Simulation summary

UPd5Al2 (space group I4/mmm), +1.5% biaxial strain in the (110) plane by PBEsol (remark: doubtful: the result may have an error that comes from the set-up or the analysis) -> largest spin moment on one atom 1.920 μB
monoclinic O3 Rb1 Ru1 (space group P2<sub>1</sub>/c) by r2SCAN (remark: not the ground state; doubtful) -> largest spin moment on one atom 0.641 μB
CsUF6 (space group R-3) by HSE06 -> largest spin moment on one atom 1.075 μB
trigonal Ba1 Ir1 O6 Pt1 (space group P312), +0.5% biaxial strain in the (0001) plane by r2SCAN -> largest spin moment on one atom 1.362 μB, energy relative to the unstrained cell 0.414 meV/atom, mean in-plane stress, positive in tension 1.033 GPa